We ran DFT-r2SCAN on HfIr2Zn (space group Fm-3m) and found that its formation enthalpy is -0.80 eV per atom.
When Cu2ZrCl6 (space group C2) is calculated with r2SCAN+rVV10, the formation enthalpy is -1.47 eV per atom.
We ran DFT-PBEsol on Hf2Zr2CN3 (space group R-3m) and found that its formation enthalpy is -1.68 eV per atom.
We ran DFT-r2SCAN on BaCaSe (space group P4/nmm, tetragonal) and found that its formation enthalpy is -1.55 eV per atom.
When SrGeSe2 (space group P21/c, monoclinic) is calculated with r2SCAN+rVV10, the formation enthalpy is -1.29 eV per atom.
We ran DFT-r2SCAN on Ca2GaTaO6 (space group P21/c) and found that its formation enthalpy is -3.05 eV per atom.
We ran r2SCAN+rVV10 on ReAsSe (space group Pmn21, orthorhombic) and found that its formation enthalpy is -0.20 eV per atom.
When Th4Re3Tc3Al2 (space group P-6m2, hexagonal) is calculated with DFT-r2SCAN, the formation enthalpy is -0.25 eV per atom.
We ran DFT-r2SCAN on TlCuTiTe3 (space group P21/m, monoclinic) and found that its formation enthalpy is -0.56 eV per atom.
We ran DFT-r2SCAN on Ti2CrFe (space group Fm-3m) and found that its formation enthalpy is -0.04 eV per atom.
When Sc2Rh2IrZn (space group P-3m1, trigonal) is calculated with DFT-r2SCAN, the formation enthalpy is -0.92 eV per atom.
We ran DFT-r2SCAN on MgS2 (space group R-3m, rhombohedral) and found that its formation enthalpy is -1.00 eV per atom.
When Be2P2S6 (space group P-1, triclinic) is calculated with r2SCAN+rVV10, the formation enthalpy is -0.54 eV per atom.
We ran DFT-r2SCAN on HfPdSi (space group Pnma, orthorhombic) and found that its formation enthalpy is -0.98 eV per atom.
When Na5PbSb (space group Cm, monoclinic) is calculated with DFT-r2SCAN, the formation enthalpy is -0.33 eV per atom.
When Na2Ca3AgSb3 (space group Amm2, orthorhombic) is calculated with DFT-HSE06, the formation enthalpy is -0.87 eV per atom.
We ran DFT-r2SCAN on CaMgNi4 (space group F-43m) and found that its formation enthalpy is -0.14 eV per atom.
When BaSn4P5 (space group R-3m, rhombohedral) is calculated with DFT-r2SCAN, the formation enthalpy is -0.23 eV per atom.
When CaAlSi (space group Cmcm, orthorhombic) is calculated with DFT-r2SCAN, the formation enthalpy is -0.36 eV per atom.
We ran r2SCAN+rVV10 on CsSnBiAs2 (space group P3m1) and found that its formation enthalpy is -0.32 eV per atom.
When Nb12GaGe2Te (space group Fm-3) is calculated with DFT-r2SCAN, the formation enthalpy is -0.29 eV per atom.
When AgAl2 (space group Cmcm) is calculated with DFT-r2SCAN, the formation enthalpy is 0.10 eV per atom.
When Na2HfCl6 (space group P-31m, trigonal) is calculated with r2SCAN+rVV10, the formation enthalpy is -2.17 eV per atom. When Na2HfCl6 (phase not stated) is measured, the formation enthalpy is -1857 kJ/mol (298 K).
We ran DFT-HSE06 on Ta2O3F4 (space group P4/m, tetragonal) and found that its formation enthalpy is -3.22 eV per atom.